DFT results

Crystal  Symmetry  Case  Functional  Remark  Largest lasting moment of a d shell in the paramagnet [μB]  Largest instantaneous moment of a d shell [μB]
HfCu2Sr2Se5  C2/m  Co substitutional on Cu (Co_Cu), doped with 16.7% cobalt  PBEsol+DMFT  -  1.895  1.992
Pt7MoN16  P1  close dopant pair  PBEsol+DMFT  -  1.058  1.880
GaCr4AuS8  F-43m  Zn substitutional on Au (Zn_Au), 1 out of 4  PBEsol+DMFT  not the ground state  3.037  3.274
ZnMgFe4Mn2N2  I4/mmm  -  PBEsol+DMFT  -  3.039  3.305